compound & space group & case & theory & remark & result \\
\hline
hydroxylated wurtzite ZnO(0001), with 5.6 bridging OH per nm² & - & surface Zn atom (bonded to 4 O; 1.2 Å below the adsorbate-free surface's top heavy atom; one of 4 alike) beside reacted Si2Cl6 (split into Cl5Si2 (on O) and Cl (on Zn)), coverage 0.92 per nm² & r²SCAN+rVV10 & the slab has an unscreened polarization field; other products may be lower & shortest bond length Zn-O 1.97 Å; longest bond length Zn-O 1.99 Å \\
polar Pca2₁ phase of ZrO$_2$ with 6.25 cat.% Sc and 3.12 cat.% W & - & stress-free, Zr$_{29}$Sc$_2$WO$_{64}$ SQS supercell, one configuration & r²SCAN+rVV10 & - & mean static permittivity (at fixed strain) 25.6; static permittivity along the long axis a (at fixed strain) 21.6; static permittivity along b (at fixed strain) 27.5; static permittivity along the polar axis c (at fixed strain) 27.8 \\
the reaction Mo(HBr)(NH)Br* → Mo(NH)Br* + HBr* on Mo/N-terminated β-Mo2N(001) & - & - & harmonic transition-state theory on r²SCAN+rVV10//rev-vdW-DF2 & the same calculation in rev-vdW-DF2 missed its lab check on barriers; the program warned about an electronic state & log10 of the forward rate constant in s⁻¹ (200 °C) 5.8; log10 of the forward rate constant in s⁻¹ (300 °C) 6.9; log10 of the forward rate constant in s⁻¹ (400 °C) 7.8 \\
polar orthorhombic (Pca21) HfO2 with Ca on 6.25% of the cation sites and Ta on 12.5% of the cation sites & - & stress-free, one quasi-random Hf26Ta4Ca2O64 cell & GGA-PBEsol & not checked against measurements & lattice constant a 5.234 Å; lattice constant b 5.016 Å; lattice constant c 5.051 Å \\
rutile SnO$_2$ & - & chromium on the tin site, charge -1, spin 3/2, about D2h symmetry, nucleus: O with 1 Cr at 2.02 Å and 2 Sn at 2.03 to 2.04 Å, 2.02 Å from the atom with the most spin, mean of 4 alike & r²SCAN on HSE06 geometries & - & quadrupole coupling eQVzz/h of ¹⁷O 6.04 MHz; net spin on the atom (in its Voronoi cell) 0.020 electrons \\
pristine Mo(110) slab & - & band of the antisymmetric C-H stretch of CH3 bonded to three Mo (the higher in wavenumber of 2 such; one mode per cell) at the reacting site after the step NMe2* → NMe* + CH3* (earlier: NMe2 is adsorbed alone), cell covering 1.1 square nanometres & r²SCAN+rVV10 & the product may have lower forms & mean length of the stretching bonds 1.114 Å; Cartesian force constant between the bond's two atoms (along the bond) 25.3 eV/Å² \\
BN & F-43m & C on N's site next to C on N's site, charge +1, spin 1/2, about C2v symmetry, nucleus: N with 4 B at 1.54 to 1.57 Å, 2.43 Å from the atom with the most spin, mean of 2 alike & HSE & - & isotropic ¹⁴N hyperfine coupling a 11.1 MHz; axial ¹⁴N hyperfine coupling b (A∥ = a + 2b) 4.55 MHz; quadrupole coupling eQVzz/h of ¹⁴N 0.28 MHz; field-gradient asymmetry η 0.89; net spin on the atom (in its Voronoi cell) 0.077 electrons; net s spin on the atom (in its PAW sphere) 0.005 electrons \\
monoclinic ZrO2 & P21/c & Ta on Zr's site next to Y on Zr's site, charge -1, spin 1/2, about C1 symmetry, nucleus: Zr with 7 O at 2.05 to 2.28 Å, 3.43 Å from the atom with the most spin & HSE & - & net spin on the atom (in its Voronoi cell) 0.012 electrons; net s spin on the atom (in its PAW sphere) 0.003 electrons; net d spin on the atom (in its PAW sphere) 0.009 electrons \\
COOH adsorbed on Rh(111) precovered with 1.3 hfac per nm² & - & 1.57 nm² cell, hfac: hexafluoroacetylacetonate & RPBE//rev-vdW-DF2 & the same calculation in rev-vdW-DF2 missed its lab check on clean surfaces & formation energy (against H2O(g), CH4(g) and H2(g)) 2.00 eV \\
hafnium zirconium oxide (HfZrO$_4$) & Pc & complex of scandium on the hafnium site and strontium on the hafnium site, polar orthorhombic polymorph, (001) planes occupied alternately by hafnium and zirconium, defect with net charge 0, electron spin 1/2 and symmetry close to C1 & DD-PBE0 on HSE06 geometries & a lower, rearranged state exists & net spin on all the Hf atoms -0.02 electrons; net spin on all the O atoms 1.00 electrons; net spin on all the Sc atoms 0.00 electrons; net spin on all the Sr atoms 0.02 electrons; net spin on all the Zr atoms -0.01 electrons \\
adsorbed 4-atom Fe cluster on hydroxylated monoclinic-phase HfO$_2$($\bar{1}$11) carrying 2.3 terminal and 2.3 bridging OH per nm² & - & lowest-energy 2D structure, lying flat & r²SCAN+rVV10 & - & shortest Fe-Fe distance within the cluster 2.25 Å; shortest distance to a surface O atom 1.98 Å; net Bader charge on the cluster 0.73 e; net Hirshfeld spin moment on the cluster 12.4 μB; adhesion energy against the free cluster frozen in this shape (positive if bound) 4.54 eV \\
the gas-phase dissociative ionization e⁻ + Co(CO)2(NO)(SMe2) → Co(CO)2(NO) + Me2S⁺ + 2 e⁻ & - & - & r²SCAN-D4//ωB97X-D3(BJ) & not checked against measurements & thermochemical threshold energy at 0 K 9.77 eV \\
reaction Ni(CH2CHCH2)Cp(g) + 2 SiH3Cl(g) → NiSi(s) + CpH(g) + CH3CHCH2(g) + SiCl2(g) + 2 H2(g) & - & - & CCSD(T) with measured sublimation enthalpies and rev-vdW-DF2's formation energy of the solid & - & reaction enthalpy at 298 K -0.32 eV \\
O dangling bond on a single Si with the O exchanged for Cl, near the interface of amorphous SiO$_2$ deposited on monolayer MoS$_2$ & - & 1.5 Å deep in a-SiO$_2$, measured from interface 1 & HISS & one site in one model; not checked against measurements & passivation reaction energy (negative if exothermic) exchanging atoms with Cl2 molecules and O2 molecules (Fermi level at mid-gap of monolayer MoS2) -0.24 eV \\
H migration toward the interior of RuAl at its Al/Ru-terminated (110) facet & - & from the most stable absorbed state of H at depth ≤ 2.15 Å to that at depth 2.15–4.3 Å, at 1.3 atoms/nm², tunneling ignored & r²SCAN+rVV10 + harmonic transition-state theory on rescaled rev-vdW-DF2 geometries and vibrations & not checked against measurements; the slab may have a lower magnetic state & log10 of the rate constant in s⁻¹ (200 °C) 10.7; log10 of the rate constant in s⁻¹ (300 °C) 11.1; log10 of the rate constant in s⁻¹ (400 °C) 11.5 \\
SiO$_2$ on (1$\bar{1}$00) 4H-SiC & - & O vacancy (charge 0; 5.4 Å into the amorphous SiO2 from the interface; nearest its centre are Si at 1.4 Å, Si at 1.4 Å and O at 2.1 Å) in a stack & PBEsol on HSE06 geometries & atoms' shifts narrowly missed their lab check; one small model of the interface & initial-state Si 2p binding-energy shift caused by the defect (one atom 1.4 Å from the defect's centre, the lower in value of 2 sorts there) -0.19 eV; initial-state Si 2p binding-energy shift caused by the defect (one atom 1.4 Å from the defect's centre, the higher in value of 2 sorts there) -0.07 eV; initial-state O 1s binding-energy shift caused by the defect (one atom 2.1 Å from the defect's centre) 0.13 eV; initial-state O 1s binding-energy shift caused by the defect (one atom 2.4 Å from the defect's centre) 0.05 eV; initial-state O 1s binding-energy shift caused by the defect (mean over 2 atoms 2.5 Å from the defect's centre) -0.02 eV; initial-state O 1s binding-energy shift caused by the defect (one atom 2.6 Å from the defect's centre) -0.08 eV \\
amorphous Ga-Zn oxide (Ga:Zn = 2:1) & - & Ga atom (neighbours O at 1.85, 1.87, 1.91 and 2.20 Å; nearest metal Ga at 2.82 Å; 4.17 Å from the defect) at an O vacancy holding one H (charge 0; as H on metal; the missing O was bonded to 2 Ga and 1 Zn; nearest metals Ga at 1.6 Å, Zn at 1.8 Å, Ga at 3.0 Å, Zn at 3.3 Å and Ga at 3.4 Å) & r²SCAN & a learned potential made the glass; this form is never the stable one in HSE06 & net s spin on the atom (in its PAW sphere) 0.043 electrons; net p spin on the atom (in its PAW sphere) 0.049 electrons; net d spin on the atom (in its PAW sphere) 0.013 electrons \\
nickel germanide (NiGe) & Pnma & MnP structure with b < a < c, under uniaxial tensile stress in the [001] direction & GGA-PBEsol & the same calculation in r2SCAN missed its lab check & ideal tensile strength (first peak of the true stress) 8.07 GPa \\
gas-phase dissociative electron attachment e⁻ + Cu(MeCp)2 → Cu(MeCp) + MeCp⁻ & - & - & r²SCAN-D4//ωB97X-D3(BJ) & not checked against measurements & thermochemical threshold energy at 0 K 1.08 eV \\
SiHI$_2$ on Si-terminated Mo$_5$Si$_3$(110) & - & - & rev-vdW-DF2 & - & shortest bond from adsorbate Si to surface Mo 2.44 Å; shortest bond from adsorbate H to surface Mo 1.83 Å; I-Si bond length within the adsorbate 2.50 Å; Si-H bond length within the adsorbate 1.64 Å \\
tantalum nitride (TaN) & P$\bar{6}$2m & vacancy-mediated migration of beryllium, occupying the Ta lattice site, associated with a missing Ta atom & optB86b-vdW on r²SCAN geometries & the same calculation in r2SCAN missed its lab check; may not be converged with the cell's size & activation energy of diffusion at a fixed vacancy concentration 4.05 eV \\
short-circuited Mo(110)/wurtzite Al$_{0.67}$Sc$_{0.33}$N(0001)/Mo(110) capacitor & - & 8 cation planes thick, ordered alloy with zigzag chains of the rarer cation, bcc Mo strained to fit the film, abrupt single-domain model, with 1/3 N removed and 1/3 O added for each outermost cation at its top interface, polarized toward the top interface & RPBE on r²SCAN+rVV10 geometries & not checked against measurements; includes any change in the interface's reconstruction & energy change from the stoichiometric interface (relative to N2 and O2 at 0 K, uncorrected) -2.96 eV per N replaced \\
Ga vacancy near the pseudomorphic Al$_{0.5}$Ga$_{0.5}$N/GaN(0001) interface & - & 1.0 Å from interface 2 into the Al$_{0.5}$Ga$_{0.5}$N facing the N-polar (000$\bar{1}$) face of GaN, bonded to 4 N & HISS & one site in one model; a metastable level in HSE06; the defect moves or rebonds away from this site; a broken-symmetry spin state; the same calculation in HSE06 missed its lab check & transition level above valence band of GaN (+2/+1) 0.02 eV \\
layered hexagonal AlN co-doped with 16.7 cat% Zn and 16.7 cat% Hf, held flat & - & lattice-matched in plane to wurtzite (0001), biaxially strained by -1%, one SQS supercell (Al$_{32}$Zn$_8$Hf$_8$N$_{48}$) & HSE06 on r²SCAN+rVV10 geometries & this method missed its lab check & calculated band gap (counting any defect levels) 2.29 eV \\
amorphous InGaZnO4 of low density (5.24 g/cm³) & - & O atom (bonded to 2 Ga and 1 Zn; 3.08 Å from the defect) at interstitial H (charge +1; as a hydroxyl; nearest metals Zn at 2.5 Å, Zn at 2.6 Å, Ga at 3.3 Å, Zn at 3.4 Å and In at 3.4 Å) & HSE06 on r²SCAN geometries & such values missed their lab check; a learned potential made the glass; includes a lasting rearrangement of the glass & quadrupole coupling C_Q of ¹⁷O 5.92 MHz \\
Ti & P6$_3$/mmc & sulfur interstitial, lowest-energy site, S coordinated by 6 Ti & r²SCAN & - & Bader charge of S -1.84 e; Bader volume of S 18.7 Å³ \\
Al diffusion along the coincidence interface of Cu(111) with Ru(0001) & - & near-coincidence match 13:12, rotated through 16.1°, Ru layer strained in plane by -2.7% and -2.7% & r²SCAN & this method missed its lab check; an idealized interface & activation energy including any defect formation (along [-101]) 1.61 eV; activation energy including any defect formation (along [1-21]) 1.61 eV; activation energy in the easiest direction minus the bulk's -0.27 eV; activation energy in the easiest direction minus the bulk's, plus the segregation energy -0.64 eV \\
N$_2$O(ads) on CH$_2$CHCH$_2$-precovered Ir(111) with a CH$_2$CHCH$_2$ areal density of 2.9 × 10^14 cm⁻² & - & 1.03 nm² of surface per periodic cell & rev-vdW-DF2 & this method missed its lab check on clean surfaces & change in adsorption energy from the clean surface (positive if weaker) -0.42 eV \\
the gas-phase dissociation AsMe2(OSiMe3) → AsMe(OSiMe3) + CH3 & - & - & ωB97M-V//ωB97X-D3(BJ) & not checked against measurements & bond dissociation energy at 0 K 2.72 eV \\
2H-MoS$_2$ & - & rhenium on the molybdenum site, M$_{tot}$ = 0 μ_B at q = +1, M$_{tot}$ = 1 μ_B at q = 0 & DD-r²SCAN & such values missed their lab check & vertical emission energy if radiative (electron capture at charge +1) 0.28 eV; vertical photoionization energy (electron release from charge 0) 0.64 eV; vertical emission energy if radiative (hole capture at charge 0) 0.73 eV; vertical photoionization energy (hole release from charge +1) 1.09 eV \\
otherwise hydrogen-terminated Si(111) surface & - & band of the antisymmetric Si-Cl stretch of Cl bonded to Si (one mode per cell) at the reacting site after the step SiHCl3(g) → SiHCl2* + Cl* (at two neighbouring top atoms (bare Si and bare Si)), cell covering 1.2 square nanometres & rev-vdW-DF2 & not checked against measurements; the product may have lower forms & infrared intensity (per cell, field normal to the surface) 1.9 km/mol \\
N dangling bond (backed by two Si) near the interface of Si3N4 on GaN(1-100) & - & 3.4 Å into the amorphous Si3N4 from interface 2, total charge 0, reaction: N• + H2 → N-H + H & HSE & one path at one site in one model; not checked against measurements & reaction energy from separated reactants to separated products -0.33 eV \\